Calculated properties

Compound & Space group & System & Theory & Remark & Result & measured \\
\hline
Ru$_{2}$PtNi$_{2}$Al$_{5}$(110) surface & P4/mmm & 4.3-Å-thick slab & r²SCAN+rVV10 & doubtful: it includes the strain energy of another functional's geometry & surface energy 2.2 J/m^2 & - \\
ScNbSiGe & Pmc21 & (010) surface, 15.5 Å film & PBE & - & computed bandgap energy 0.0 eV & - \\
4H-Ag & P63/mmc & (0001) surface, 16.4 Å film & MEAM (force field) & - & surface energy 0.8 J/m^2 & Ag (Fm-3m): mean surface energy = 1.13 J/m² (solid-vapor) \\
Ga$_{2}$Al$_{2}$N$_{3}$As & Pm & substitutional C on the N site (site 2 of 3), 8.33% C-doped & PBEsol & - & cell parameter a 5.509 angstrom; cell length b 3.274 angstrom; unit-cell parameter c 5.916 angstrom; mean distance between the dopant and its 4 nearest neighbours 2.007 angstrom; relative change in mean atomic volume -0.166 % & - \\
PdNi4 & R-3m & (10-11) surface, 8.8 Å film & PBEsol & - & net spin moment 0.6 μB/atom & - \\
PbFCl-type SrFBr(100) surface & - & 8.4-Å-thick slab & HSE06@PBE & - & computed E$_{g}$^dir 5.449 eV & - \\
Ga$_{2}$S$_{2}$Te & I4$_{1}$md & neutral Te vacancy, 40 atoms/cell & r²SCAN & - & average outward displacement of the defect's nearest neighbors -0.351 angstrom; maximum atomic displacement in the host lattice 0.412 angstrom & - \\
ordered Cd$_{0.2}$Hg$_{0.8}$Se & I-4m2 & - & PBE & - & E$_{form}$ -0.3 eV atom⁻¹ & - \\
WReMoS$_{6}$ & - & freestanding sheet & RPBE & - & E$_{form}$ -0.6 eV atom⁻¹ & - \\
SbSI & P21/m & - & PBE+D3(BJ) & doubtful: it includes the strain energy of another functional's geometry & E$_{form}$ -0.5 eV atom⁻¹ & SbSI (phase not stated): formation enthalpy = -25.4 kcal/mol (vapour pressure measurement) \\
ordered Zr$_{0.5}$Ti$_{0.5}$N & R-3m & - & optB88-vdW & doubtful: it includes the strain energy of another functional's geometry & E$_{form}$ -2.1 eV atom⁻¹ & - \\
Ru2Ni & P-3m1 & (11-20) surface, 3.9 Å film & AM05 & - & surface energy 3.1 J/m^2 & - \\
GaP(0001) surface & R-3m & 6.4-Å-thick slab & rSCAN & - & EA 3.1 eV & GaP (F-43m): electron affinity = 3.61 eV \\
LiAlF$_{4}$ & - & (110) surface slab, t ≈ 9 Å, outermost F atoms replaced with Cl & r²SCAN & - & EA 2.5 eV & - \\
In2SeS & R3m & - & PBE0@PBE & - & computed bandgap energy 1.6 eV & - \\
Cd4S3Te & R-3m & (11-20) surface, 5.8 Å film & PBEsol & - & electron work function 4.9 eV & - \\